Computed values

Crystal & Space group & System & Theory & Remark & Result \\
\hline
InGaZnO4 & P2/m & N on O's site next to interstitial H, with its cations ordered, on the O site with 2 Ga + 2 Zn neighbours at a mean 2.03 Å, net spin 1 μB at charge +1 and 0 μB at charge 0, in a metastable form at charge +1 & DD-r2SCAN & one charge is never the lowest (negative U); the pair isn't bound at some charges; such values missed their lab check & emission bandwidth at 0 K for electron capture by a center of charge +1 0.49 eV \\
β-Si3N4 & P63/m & P on Si's site next to a vacancy of N, on the N site with 3 Si neighbours at a mean 1.74 Å, net spin 0 μB at charge 0 and 1 μB at charge -1 & r²SCAN & one charge is never the lowest (negative U); such values missed their lab check & free-to-bound emission linewidth at 0 K (hole capture in charge state -1) 0.63 eV \\
GaN (gallium(III) nitride) & - & complex of a substitutional Li impurity at the Ga site and interstitial F (Li_Ga–F_i), net spin 1 μB at charge 0 and 0 μB at charge -1 & HISS & the same atoms are lower as another defect; such values missed their lab check & emission bandwidth at 0 K for electron capture by a center of charge 0 0.46 eV; free-to-bound emission linewidth at 0 K (hole capture in charge state -1) 0.45 eV \\
ordered Hf0.5Zr0.5O2 & Pc & complex of a substitutional Sc impurity at the Hf site and an O vacancy defect (Sc_Hf–Vac_O), on the O site with 2 Hf + 1 Zr neighbours at a mean 2.11 Å, net spin 0 μB at charge +1 and 1 μB at charge 0 & r²SCAN & the host also self-traps holes; such values missed their lab check & free-to-bound emission linewidth at 0 K (hole capture in charge state 0) 0.50 eV \\
monoclinic HfO2 & P21/c & Nb on Hf's site next to Si on Hf's site, net spin 0 μB at charge +1 and 1 μB at charge 0 & HISS & the host also self-traps holes; such values missed their lab check & free-to-bound emission linewidth at 0 K (hole capture in charge state 0) 0.59 eV \\
beta-gallia & C2/m & complex of interstitial H and an O self-interstitial (H_i–O_i), net spin 1 μB at charge +2 and 0 μB at charge +1 & DD-r2SCAN & the pair isn't bound at some charges; such values missed their lab check & emission bandwidth at 0 K for electron capture by a center of charge +2 0.65 eV \\
rutile stannic oxide & P42/mnm & substitutional Ni impurity at the Sn site (Ni_Sn), net spin 1 μB at charge +1 and 0 μB at charge 0 & HISS & such values missed their lab check & emission bandwidth at 0 K for electron capture by a center of charge +1 0.51 eV \\
alpha-aluminium oxide & - & interstitial Mo (Mo_i), net spin 1 μB at charge -1 and 0 μB at charge -2 & HSE06 & one charge is never the lowest (negative U); such values missed their lab check & free-to-bound emission linewidth at 0 K (hole capture in charge state -2) 0.69 eV \\
Si (elemental silicon) & - & complex of a substitutional Au impurity and a substitutional N impurity (Au_Si–N_Si), net spin 1 μB at charge +1 and 2 μB at charge 0 & HISS & the spin is unsure; such values missed their lab check & emission bandwidth at 0 K for electron capture by a center of charge +1 0.12 eV \\
hexagonal La2O3 & P-3m1 & C on O's site, net spin 1 μB at charge +1 and 2 μB at charge 0, in a metastable form at charge +1 & r²SCAN & one charge is never the lowest (negative U); a lower electronic state was found; such values missed their lab check & emission bandwidth at 0 K for electron capture by a center of charge +1 0.41 eV \\
3C-carborundum & - & interstitial N (N_i), net spin 0 μB at charge +1 and 1 μB at charge 0 & r²SCAN & the spin is unsure; a lower electronic state was found; such values missed their lab check & emission bandwidth at 0 K for electron capture by a center of charge +1 0.44 eV \\
AlN (aluminium nitride) & - & complex of a substitutional Ge impurity at the Al site and a N vacancy defect (Ge_Al–Vac_N), net spin 1 μB at charge +1 and 0 μB at charge 0 & HISS & such values missed their lab check & emission bandwidth at 0 K for electron capture by a center of charge +1 0.53 eV; free-to-bound emission linewidth at 0 K (hole capture in charge state 0) 0.53 eV \\
α-quartz silicon dioxide & P3221 & complex of a substitutional Ge impurity at the Si site and interstitial Na (Ge_Si–Na_i), net spin 1 μB at charge 0 and 0 μB at charge -1, in a metastable form at charge -1 & r²SCAN & one charge is never the lowest (negative U); such values missed their lab check & free-to-bound emission linewidth at 0 K (hole capture in charge state -1) 0.67 eV \\
MgO (magnesia) & - & O vacancy defect (Vac_O), net spin 1 μB at charge +1 and 0 μB at charge 0 & DD-r2SCAN & such values missed their lab check & emission bandwidth at 0 K for electron capture by a center of charge +1 0.70 eV; free-to-bound emission linewidth at 0 K (hole capture in charge state 0) 0.72 eV \\
cubic yttrium(III) oxide & Ia-3 & substitutional Si impurity at the Y site (Si_Y), on the Y site with 6 O neighbours at a mean 2.28 Å, net spin 1 μB at charge 0 and 0 μB at charge -1, in a metastable form at charge -1 & HSE06 & one charge is never the lowest (negative U); a lower electronic state was found; the host also self-traps holes; such values missed their lab check & free-to-bound emission linewidth at 0 K (hole capture in charge state -1) 0.48 eV \\
diamond (carbon) & - & complex of a substitutional Be impurity and a substitutional O impurity (Be_C–O_C), net spin 0 μB at charge 0 and 1 μB at charge -1 & HISS & such values missed their lab check & free-to-bound emission linewidth at 0 K (hole capture in charge state -1) 0.34 eV \\